Calculated properties

Crystal	Theory	Formation energy relative to the atom in crystalline Si [eV]	Migration barrier [eV]
Si hopping along Si⁰-Si³⁺-O at a Si(111)/SiO2 interface, model A (entry 1: Si-Si 2.34 Å, Si-O-Si 117°)	PET-MAD (a learned potential)	1.57	2.23